Computed values

compound  space group  case  functional  remark  result
PbCdSeTe  P3m1  (11-20) surface, 9.2 Å film  DFT (PBE)  -  ionization energy 4.66 eV
ordered Ta<sub>0.5</sub>Nb<sub>0.5</sub>Se<sub>4</sub>  P422  -  DFT (PBEsol)  doubtful: it includes the strain energy of another functional's geometry  formation energy -0.55 eV atom⁻¹